Calculated properties

compound	case	functional	remark	quadrupole coupling C_Q of ⁶⁷Zn [MHz]
amorphous indium-zinc oxide (2:1 In:Zn)	Zn atom (bonded to 5 O at 1.95 to 2.32 Å), defect-free, quenched sample 7	r²SCAN with semicore states	such values missed their lab check; a learned potential made the glass	-9.6
amorphous In-Ga-Zn-O (In:Ga:Zn = 1:3:6)	Zn atom (bonded to 4 O; 3.20 Å from the defect) at an O vacancy with one H 2.3 Å away (charge -1; as H on metal; the missing O was bonded to 1 Ga and 3 Zn; the metals nearest to the vacant site are Ga at 1.5 Å, Zn at 1.7 Å, Zn at 1.7 Å, Zn at 2.6 Å and In at 3.4 Å)	HSE06 on r²SCAN geometries	such values missed their lab check; a learned potential made the glass; metals trap two of the electrons, and in HSE06 such forms are almost never as stable as charge +1	-18.0
amorphous indium-zinc oxide (1:2 In:Zn)	Zn atom (bonded to 4 O; 2.51 Å from the defect) at interstitial H (charge +1; as a hydroxyl; nearest metals Zn at 2.4 Å, Zn at 2.5 Å, Zn at 2.5 Å, In at 2.6 Å and Zn at 2.6 Å)	HSE06 on r²SCAN geometries	such values missed their lab check; a learned potential made the glass	-21.3
amorphous indium-zinc oxide (1:3 In:Zn)	Zn atom (bonded to 4 O; 3.47 Å from the defect) at an O vacancy (charge 0; the missing O was bonded to 2 In and 1 Zn; nearest metals Zn at 1.2 Å, In at 1.9 Å, In at 2.1 Å, Zn at 3.2 Å and Zn at 3.4 Å)	LAK on r²SCAN geometries	such values missed their lab check; a learned potential made the glass	15.8
amorphous In-Ga-Zn-O (In:Ga:Zn = 2:1:3)	Zn atom (bonded to 5 O; to 4 O without the defect; 3.97 Å from the defect) at an O vacancy holding two H (charge 0; as two H on metals; the missing O was bonded to 4 In; nearest metals In at 2.2 Å, In at 2.3 Å, In at 2.4 Å, In at 2.8 Å and Zn at 3.0 Å)	LAK on r²SCAN geometries	such values missed their lab check; a learned potential made the glass	-32.5
amorphous gallium-zinc oxide (1:5 Ga:Zn)	Zn atom (bonded to 4 O at 1.94 to 2.03 Å) (the higher in coupling of 2 such), defect-free, quenched sample 7	LAK on r²SCAN geometries	such values missed their lab check; a learned potential made the glass	22.8
amorphous gallium-zinc oxide (1:2 Ga:Zn)	Zn atom (bonded to 4 O; 3.57 Å from the defect) at an O vacancy holding one H (charge +1; as H on metal; the missing O was bonded to 3 Ga; nearest metals Ga at 1.8 Å, Ga at 1.9 Å, Ga at 2.5 Å, Zn at 3.4 Å and Zn at 3.6 Å)	LAK on r²SCAN geometries	such values missed their lab check; a learned potential made the glass; includes a lasting rearrangement of the glass	26.5
amorphous In-Zn oxide (In:Zn = 1:5)	Zn atom (bonded to 4 O at 1.92 to 1.98 Å), defect-free, quenched sample 6	r²SCAN with semicore states	such values missed their lab check; a learned potential made the glass	-8.9